- melt-quenched amorphous InGaZnO4 (quench rate 3 K/ps), In atom (bonded to 5 O and 1 H; to 5 O without the defect; 1.86 Å from the defect) at interstitial H (charge -1; as H on metal; nearest metals Zn at 1.8 Å, In at 1.9 Å, Zn at 2.5 Å, In at 3.4 Å and Zn at 3.5 Å): HSE06 on r²SCAN geometries (remark: such values missed their lab check, which had only other elements; a learned potential made the glass; usually not the lowest form at this charge; includes a lasting rearrangement of the glass; the sign means little, as η is near 1) ¹¹⁵In quadrupole coupling C_Q (eQV_zz/h) -148 MHz